Cu in Fm3̄m, cubic, palladium impurity atom on the (100) facet, stepped (9 1̄ 1) surface without reconstruction, 11.4 Å terraces, steps parallel to [011], one first-layer Cu at the terrace center replaced by Pd for every 7.6 Å of step by DFT-PBEsol → height above the unrelaxed terrace 0.09 Å, shortest Pd-Cu distance 2.56 Å